We ran DFT (PBE) on a (11-20)-oriented AlGaN₂ surface [#166] (8.9 Å film) and found that its ionization energy is 4.72 eV.

When a (0001)-oriented alpha-quartz GeO₂ surface (7.6 Å film) is calculated with WC, the ionization energy is 8.20 eV.

We ran HSE06 hybrid DFT on a (100)-oriented tetragonal O₂Zr surface (7.2 Å film) and found that its ionization energy is 6.90 eV.

We ran PBE+rVV10L on the point defect As(Bi) in a sheet of BiI₂LaO₂ (1 in 4) (remark: doubtful) and found that its ionization energy is 6.43 eV.

We ran DFT-LDA on an atomically thin sheet of Ge₄SeTe₃ and found that its ionization energy is 4.31 eV.

We ran TPSS on a (001)-oriented Si surface [#12] (14.1 Å film, hydrogen-capped) and found that its ionization energy is 4.85 eV.

When an atomically thin sheet of MoSeTe [#160] (2 layers) is calculated with r2SCAN meta-GGA (remark: doubtful), the ionization energy is 4.17 eV.

We ran vdW-DF2 on a sheet of 1T-HfS2 [P-3m1] (3 layers) and found that its ionization energy is 6.76 eV.